{"compound": "LiTaSiO5", "space_group": "P21/c", "method": "the Bethe-Salpeter equation (on r2SCAN's bands)", "binding energy of the lowest singlet exciton by the Bethe-Salpeter equation [eV]": 1.125, "height of the first bright exciton above the lowest singlet [meV]": 339, "separation of the lowest singlet from the first that isn't dark [meV]": 118, "total oscillator strength of the first bright exciton [per nm³]": 0.18, "best-polarised oscillator strength of the first bright exciton [per nm³]": 0.5, "height of the lowest singlet exciton above the lowest triplet [meV]": 321.8}
{"compound": "Y2O2S", "space_group": "P63/mmc", "method": "the Bethe-Salpeter equation (on r2SCAN's bands)", "binding energy of the lowest singlet exciton by the Bethe-Salpeter equation [eV]": 0.310, "height of the first bright exciton above the lowest singlet [meV]": 47, "total oscillator strength of the first bright exciton [per nm³]": 0.29, "height of the lowest singlet exciton above the lowest triplet [meV]": 33.9}
{"compound": "Ag4CoSc3O8", "space_group": "R-3m", "method": "the Bethe-Salpeter equation (on r2SCAN's bands)", "binding energy of the lowest singlet exciton by the Bethe-Salpeter equation [eV]": 1.347, "height of the lowest singlet exciton above the lowest triplet [meV]": 644.4}
{"compound": "orthorhombic TiBrF3", "space_group": "Cmc21", "method": "the Bethe-Salpeter equation (on r2SCAN's bands)", "binding energy of the lowest singlet exciton by the Bethe-Salpeter equation [eV]": 2.427, "height of the first bright exciton above the lowest singlet [meV]": 1151, "separation of the lowest singlet from the first that isn't dark [meV]": 443, "total oscillator strength of the first bright exciton [per nm³]": 0.16, "best-polarised oscillator strength of the first bright exciton [per nm³]": 0.5, "height of the lowest singlet exciton above the lowest triplet [meV]": 293.5}